Computed values

- monoclinic GaAlBN<sub>3</sub> (P2<sub>1</sub>), neutral aluminum monovacancy (VAl), 36-atom cell: r2SCAN net magnetic moment of the simulation cell (spin only) 3 Bohr magnetons, largest on-site spin moment 0.520 Bohr magnetons
- PbPdF4 (I4/mcm), Fe substituting for Pd, 1 in 4: TASK net magnetic moment of the simulation cell (spin only) 4.074 Bohr magnetons, largest on-site spin moment 3.880 Bohr magnetons
- rhombohedral K<sub>2</sub>InBiCl<sub>6</sub> (R3), strontium-for-potassium substitution (SrK) (site 2 of 2), 1 in 8: r²SCAN+D3(BJ) net magnetic moment of the simulation cell (spin only) 1 Bohr magnetons, largest on-site spin moment 0.424 Bohr magnetons
- chalcopyrite cadmium silicon diarsenide, zirconium-for-cadmium substitution (ZrCd), 1 in 8: LDA (remark: doubtful: the moment doesn't fit the electron count, so bands are partly filled on this k-mesh) net magnetic moment of the simulation cell (spin only) 1.84 Bohr magnetons, largest on-site spin moment 0.643 Bohr magnetons
- monoclinic scandium orthovanadate (C2/c), iridium-for-vanadium substitution (Ir<sub>V</sub>), 1 in 4: mBEEF net magnetic moment of the simulation cell (spin only) 1.999 Bohr magnetons, largest on-site spin moment 1.083 Bohr magnetons
- monoclinic In<sub>7</sub>As<sub>3</sub>Sb<sub>4</sub> (Cm), neutral indium monovacancy (VIn) (site 6 of 7), 42-atom cell: r2SCAN (remark: doubtful) net magnetic moment of the simulation cell (spin only) 0.333 Bohr magnetons, largest on-site spin moment 0.052 Bohr magnetons
- rhombohedral SrTl<sub>2</sub>SnCl<sub>6</sub> (R3), neutral strontium-on-thallium antisite defect (SrTl) (site 2 of 2), 30-atom cell: r2SCAN net magnetic moment of the simulation cell (spin only) 1 Bohr magnetons, largest on-site spin moment 0.305 Bohr magnetons
- orthorhombic La<sub>2</sub>SnO<sub>5</sub> (Pbam), phosphorus-for-oxygen substitution (PO) (next to 4 La), 1 in 20: r²SCAN+rVV10 net magnetic moment of the simulation cell (spin only) 1 Bohr magnetons, largest on-site spin moment 0.515 Bohr magnetons
- CrIr3 (Pm-3m), Si substituting for Cr, 1 in 8: HSE06 (remark: doubtful) net magnetic moment of the simulation cell (spin only) 9.754 Bohr magnetons
- BaScCuTe3 (Cmcm), neutral Sc interstitial, 36-atom cell: r²SCAN+D3(BJ) (remark: doubtful: the moment doesn't fit the electron count, so bands are partly filled on this k-mesh) net magnetic moment of the simulation cell (spin only) 1.556 Bohr magnetons, largest on-site spin moment 0.544 Bohr magnetons
- CsHgAlF6 (P312), neutral H interstitial, 27-atom cell: r²SCAN+D3(BJ)-ATM net magnetic moment of the simulation cell (spin only) 1 Bohr magnetons, largest on-site spin moment 0.309 Bohr magnetons
- cubic Cs<sub>2</sub>NaLuAt<sub>6</sub> (Fm-3m), neutral astatine monovacancy (VAt), 30-atom cell: r2SCAN net magnetic moment of the simulation cell (spin only) 1 Bohr magnetons, largest on-site spin moment 0.161 Bohr magnetons
- rhombohedral BaMnS<sub>2</sub>O<sub>8</sub> (R-3), chlorine-for-oxygen substitution (ClO) (3-fold site), 1 in 32: TASK net magnetic moment of the simulation cell (spin only) 19 Bohr magnetons, largest on-site spin moment 4.696 Bohr magnetons
- tetragonal FrMnSb (P4/nmm), neutral francium self-interstitial (Fr<sub>i</sub>), 24-atom cell: r2SCAN net magnetic moment of the simulation cell (spin only) 0.973 Bohr magnetons, largest on-site spin moment 4.414 Bohr magnetons
- rhombohedral graphite (carbon), substitutional chlorine (ClC), 1 in 50: HSE06 (remark: doubtful) net magnetic moment of the simulation cell (spin only) 1 Bohr magnetons
- 2H-tungsten(IV) telluride (P6<sub>3</sub>/mmc), nickel-for-tungsten substitution (NiW), 1 in 8: PBEsol (remark: doubtful: the moment doesn't fit the electron count, so bands are partly filled on this k-mesh) net magnetic moment of the simulation cell (spin only) 0.933 Bohr magnetons, largest on-site spin moment 0.297 Bohr magnetons